Simulation summary

Ge on the S site (Ge_S) in CdI2-type HfS₂ (Ge doping level: 5.56%) was studied in r2SCAN+D3(BJ) (remark: doubtful: the moment doesn't fit the electron count, so bands are partly filled on this k-mesh), where its cell spin magnetic moment equals 1.482 μB and its largest single-site spin moment (m_max) equals 0.429 μB.

Within HSE06, P on the O site (P_O) (site 2 of 2) in LaScBi₂O₆ (R3, rhombohedral) (on 1 of 24 sublattice sites) (remark: doubtful: two programs disagree under PBEsol) is found to have a substitution energy of 5.0 eV.

NbPtGe (P2₁/m, monoclinic) was studied in MACE-MPA-0 (machine-learned potential), where its volume per atom equals 16 A^3/atom.

Within r2SCAN+rVV10, Si substituting for Al in Ti3Co4Al (P4/mmm) (1 in 4) is found to have a density of electronic states g(E) within roughly 0.4 eV on either side of the Fermi level of 0.407 states/eV per atom, a DOS spin polarization near EF of 81.25 %, a cell spin magnetic moment of 12.74 μB and a largest single-site spin moment (m_max) of 1.219 μB.

Within MN15, Sc on the Sb site (Sc_Sb) (site 1 of 3) in SbTe (P-3m1, trigonal) (on 1 of 18 sublattice sites) is found to have a theoretical max. energy gap near EF of 1.144 eV and a theoretical HOMO-LUMO gap of 1.144 eV.

Within rMS-RPBEl, Cl on the Te site (Cl_Te) (8-fold site) in Tl₄PbTe₃ (I4/mcm, tetragonal) (on 1 of 12 sublattice sites) (remark: doubtful) is found to have a substitution energy of -0.4 eV.

Within PBEsol, Sr₃LaMgIn₃ (R3m, rhombohedral) is found to have a formation energy per atom of -0.4 eV/atom.

Cd on the Ga site (Cd_Ga) (site 1 of 4) in Ga₆P₅Sb (Cm, monoclinic) (on 1 of 18 sublattice sites) was studied in r2SCAN, where its cell length a equals 6.842 Å, its b equals 11.77 Å, its unit-cell edge length c equals 6.908 Å, its mean dopant–neighbour distance over the 4 closest atoms equals 2.545 Å and its volume change per atom equals 1.044 %.

Within MACE-MPA-0 (machine-learned potential), Al₄Se₃S₂ (C2/m, monoclinic) is found to have a volume per atom of 20 A^3/atom.

F on the S site (F_S) (next to 2 Hf and 1 Zr) in a sheet of HfZrS₂Se₂ (on 1 of 12 sublattice sites) was studied in r2SCAN, where its substitution energy equals -1.8 eV.

Within LDA, the (11-20) surface of ScInSe₂ (R-3m, rhombohedral) (3.9 Å slab) is found to have a VBM depth below vacuum of 5.6 eV.

A slab model of the (10-10) surface of MgSc₃In₂ (~9 Å thick ({211} of the parent cubic lattice), outermost In replaced by Pb) was studied in PBEsol, where its work function φ equals 3.6 eV.